aqueous oxidation of the Si-Si bond of SiH(OSiH3)(SiH3)-SiH3 (a cluster model of silicon's native oxide) by HO2⁻, reactants plus 3 explicit H2O, etchant conc. 1 M, multistep oxidative route by ωB97M-V/SMD//B3LYP-D4 (remark: this method missed its lab check) => ΔG‡ component at 25 °C from the electronic energy in vacuum -97.4 kJ mol⁻¹, continuum solvation contribution to the Gibbs energy of activation at 25 °C 61.2 kJ mol⁻¹, zero-point energy contribution to the Gibbs free energy of activation at 25 °C 9.6 kJ mol⁻¹, finite-temperature enthalpy correction to the Gibbs free energy barrier (without ZPVE) at 25 °C -1.2 kJ mol⁻¹, activation entropy term −TΔS‡ at 25 °C 55.3 kJ mol⁻¹
amorphous SiO2 with 4.1×10¹⁴ OH/cm², tris(tert-butoxy)(hydroxy)silane adsorbed, 1.45 nm² periodic slab model by r2SCAN+rVV10 (remark: one patch of a glass that a learned potential made; the slab has a lower form) => change in surface dipole moment per simulation cell upon adsorption (positive when its positive end faces outward) 0.32 e Å, zero-point energy (ZPE) contribution to the adsorption energy 0.05 eV, ΔS_ads^harm at 250 °C, 1 bar -227 J/(mol K)